Calculated properties

Task: estimate the r2SCAN+D3(BJ)-ATM+SOC result for a sheet of InS in R-3m (2 layers).
Answer: conduction-band effective mass 0.23 m_e

Task: estimate the WC result for In₄Al₄PNAs₆ in I4̄2m (remark: doubtful: it includes the strain energy of another functional's geometry).
Answer: enthalpy of mixing ΔH_mix from the P4̄m2 end members In₂Al₂PAs₃ and In₂Al₂NAs₃ -6.878 meV/atom